Computed values

We ran r²SCAN on Cd2NaO14Sb5 (C2, No. 5) and found that its ΔEf is -1.55 eV per atom.